Simulation summary

Within r²SCAN ΔSCF, an In atom (neighbours O at 2.07, 2.09, 2.10, 2.10 and 2.24 Å; nearest metal Zn at 3.10 Å) in a-InGaZnO4 (cooling rate 3 K/ps) (sample 2, generated by quenching, no defect introduced) (remark: not checked against measurements; a learned potential made the glass) is found to have an indium 3d core-level binding energy minus its mean value in the film without defects of -0.08 eV.